Calculated properties

- RhSn2 in I4/mcm, scandium atom occupying a tin lattice site, 1-in-16 replacement: DFT-r2SCAN lattice parameter a 6.437 Å, c 5.687 Å, avg. dopant–NN distance (15 neighbors) 3.214 Å, per-atom volume change ΔV/V0 -0.324 %